Relaxed structures from a DFT study of the aqueous oxidation of the Si-Si bond of Si(OH)F-Si on an edge of a ten-atom cage cut from silicon and capped with H, as on a (100) face (a cluster model of silicon) by ClO⁻; 3 further explicit waters

They can include metastable forms and fragments. Learned potentials proposed many of the starting structures.

The reactants' complex (1 Cl, 1 F, 21 H, 5 O and 10 Si atoms, charge -1, singlet), relaxed in B3LYP-D4 in a continuum of water:
38
pbc="F F F"
O -1.062 0.021 2.388
Si -0.803 1 1.148
F -1.626 2.416 1.39
Si -1.637 0.157 -0.899
Si -0.389 -1.698 -1.613
Si 1.885 -1.131 -1.738
Si 2.115 0.524 -3.386
Si 0.849 2.41 -2.794
Si -1.408 1.81 -2.551
Si 1.684 3.239 -0.764
Si 1.464 1.62 0.92
Si 2.658 -0.309 0.322
O -0.091 0.443 4.66
Cl 1.503 -0.156 4.579
O -3.588 -1.051 2.543
O -0.35 -2.574 2.283
O -2.744 -3.514 1.364
H -0.485 0.269 3.705
H -3.074 -0.224 -0.769
H -0.851 -2.106 -2.97
H -0.586 -2.86 -0.706
H 2.679 -2.334 -2.125
H 3.547 0.91 -3.532
H 1.653 -0.012 -4.698
H 0.977 3.452 -3.854
H -1.925 1.311 -3.857
H -2.203 3.017 -2.186
H 0.938 4.469 -0.375
H 3.114 3.62 -0.942
H 1.993 2.165 2.204
H 2.483 -1.357 1.367
H 4.114 -0.016 0.215
H -2.697 -0.623 2.523
H -3.431 -1.917 2.112
H 0.439 -2.652 1.727
H -0.561 -1.601 2.297
H -1.824 -3.247 1.614
H -2.76 -3.47 0.397

The products' complex (1 Cl, 1 F, 21 H, 5 O and 10 Si atoms, charge -1, singlet), relaxed in B3LYP-D4 in a continuum of water:
38
pbc="F F F"
O -0.258 2.651 1.321
Si -0.536 1.831 -0.058
F -1.666 2.711 -0.821
Si 1.355 1.657 -1.41
Si 0.83 0.694 -3.484
Si 0.306 -1.586 -3.298
Si 2.122 -2.689 -2.3
Si 2.455 -1.864 -0.127
Si 2.971 0.423 -0.233
Si 0.536 -2.279 1.16
Si -1.358 -1.268 0.209
Si -1.629 -1.958 -2.022
O -1.213 0.389 0.25
Cl -1.842 -0.247 4.335
O -2.621 3.783 2.467
O 0.647 1.264 3.345
O -3.694 1.192 2.299
H 0.121 2.139 2.105
H 1.863 3.043 -1.62
H 2.01 0.833 -4.382
H -0.303 1.441 -4.097
H 0.089 -2.126 -4.672
H 1.857 -4.153 -2.244
H 3.349 -2.473 -3.116
H 3.613 -2.568 0.498
H 3.105 0.984 1.14
H 4.282 0.58 -0.922
H 0.292 -3.749 1.183
H 0.749 -1.814 2.556
H -2.578 -1.609 0.985
H -2.791 -1.254 -2.633
H -1.919 -3.42 -2.02
H -1.749 3.558 2.088
H -3.088 2.917 2.448
H -0.126 0.729 3.67
H 1.302 0.612 3.049
H -3.382 0.92 1.423
H -3.102 0.707 2.929

An intermediate (1 Cl, 1 F, 21 H, 5 O and 10 Si atoms, charge -1, singlet), relaxed in B3LYP-D4 in a continuum of water:
38
pbc="F F F"
O -1.861 1.05 2.345
Si -1.028 0.356 1.04
F -1.88 1.468 -0.058
Si -1.938 -1.567 0.025
Si -2.404 -1.027 -2.21
Si -0.45 -0.281 -3.281
Si 1.101 -2.044 -3.265
Si 1.611 -2.623 -1.048
Si -0.379 -3.321 -0.018
Si 2.576 -0.752 -0.008
Si 1.037 1.014 0.026
Si 0.553 1.552 -2.208
O 0.112 -0.48 2.186
Cl -0.521 -1.52 3.443
O -0.254 3.114 3.334
O 1.788 1.186 3.682
O -1.05 4.116 0.758
H -2.632 1.565 2.064
H -3.196 -2.039 0.681
H -3.468 0.013 -2.303
H -2.899 -2.22 -2.958
H -0.762 0.078 -4.697
H 2.341 -1.636 -3.986
H 0.539 -3.226 -3.979
H 2.587 -3.754 -1.053
H -0.091 -3.848 1.343
H -0.921 -4.459 -0.818
H 3.044 -1.103 1.361
H 3.788 -0.382 -0.799
H 1.663 2.195 0.687
H 1.811 1.865 -2.95
H -0.318 2.755 -2.307
H 0.589 2.624 3.452
H -0.889 2.392 3.131
H -1.412 3.288 0.392
H 2.641 1.246 3.227
H -0.687 3.852 1.63
H 1.258 0.557 3.141
